When the gas-phase reaction WMeF5 → WF5 + Me is calculated with a collision-limit estimate on ωB97M(2)//PBE0-D3(BJ) (remark: not checked against measurements), the log10 of an upper bound on the high-pressure rate constant in s⁻¹ at 300 °C is 0.3. When the gas-phase reaction [AlMe2(SMe)]2 → 2 AlMe2(SMe) is calculated with a collision-limit estimate on PBE0-D3(BJ) (remark: not checked against measurements), the log10 of an upper bound on the high-pressure rate constant in s⁻¹ at 200 °C is 0.2, the log10 of an upper bound on the high-pressure rate constant in s⁻¹ at 300 °C is 3.7 and the log10 of an upper bound on the high-pressure rate constant in s⁻¹ at 400 °C is 6.1. When the gas-phase reaction RhCp(CO)(NCMe) → RhCp(CO) + MeCN (NCMe: acetonitrile) is calculated with a collision-limit estimate on CCSD(T)//PBE0-D3(BJ) (remark: not checked against measurements; a ground state's spin is unsure), the log10 of an upper bound on the high-pressure rate constant in s⁻¹ at 200 °C is 2.8. When the gas-phase reaction TaF5(AsH3) → TaF5 + AsH3 is calculated with a collision-limit estimate on PBE0-D3(BJ) (remark: not checked against measurements), the log10 of an upper bound on the high-pressure rate constant in s⁻¹ at 200 °C is 12.4.